DFT (PBEsol) gives the (010) face of ordered In0.75Ga0.25Te (No. 2) (13.9-Å-thick slab) an average nearest-neighbor distance of 2.966 Å, a slab thickness between the outermost nuclei of 13.82 Å and a shortest interatomic distance d_min of 2.886 Å.

r2SCAN meta-GGA gives a neutral Mg vacancy (site 2 of 4) in CdMg4S5 (Cm) (30-atom cell, from the pure elements) a defect formation energy of 6.68 eV.

r2SCAN meta-GGA predicts that the (100) face of ZrTa5C6 (No. 12) (9.6-Å-thick slab) (remark: doubtful: it includes the strain energy of another functional's geometry) has an E_surf of 3.60 J/m².

PET-OMat-S (machine-learned potential) predicts that InGaAl2N4 (No. 6) has a highest zone-center phonon frequency of the computed cell of 748.1 cm^-1 and a ΔE_mix vs. Pmn21 GaAlN2 and Pmn21 InAlN2 of 20.37 meV per atom.